Computed values

hexagonal Rh₂Si (space group P6̄) (no spin) was studied in r2SCAN meta-GGA, where its theoretical band gap equals 0.0 eV. Ni3CuP8 (space group C2/m) (spin-orbit: if heavy) was studied in phonons alone in r2SCAN, at 300 K, where its phonon contribution to the electrical resistivity at 300 K at the r2SCAN level, with any spin-orbit coupling (SOC) correction included equals 18.70 uOhm cm and its r2SCAN electron mean free path at 300 K, including any spin-orbit correction equals 12.5 nm. stannite-type silver zinc tin sulfide was studied in HSE06 with spin-orbit coupling where it matters, over all directions, where its electron effective mass equals 0.20 mₑ. orthorhombic silicon carbide (space group Pbam) was studied in r2SCAN meta-GGA, where its theoretical minimum direct band gap equals 3.23 eV. As measured, SiC (3C, F-43m) has a smallest direct gap of 6.0 eV (298 K).